DFT results

compound  system  functional  remark  quadrupole coupling C_Q of ¹⁷O [MHz]
amorphous In-Ga-Zn oxide (In:Ga:Zn = 5:1:3)  O atom (bonded to 1 In and 2 Ga; to 1 In, 2 Ga and 1 Zn without the defect; 2.27 Å from the defect) at interstitial H (charge +1; as a hydroxyl; nearest metals Zn at 2.4 Å, In at 2.7 Å, Ga at 2.8 Å, In at 2.8 Å and Zn at 3.0 Å)  HSE06 on r2SCAN geometries  such values missed their lab check; a learned potential made the glass  5.08